r²SCAN+rVV10 gives the reaction O-H* + YCp3 → O-Y(C5H5)2* + CpH (first ligand exchange) on hydroxylated α-Al$_{2}$O$_{3}$(0001) with 15.3 bridging OH per nm² (1.37 nm² surface cell) a length of the newly formed Y–O bond in the product of 2.16 Å.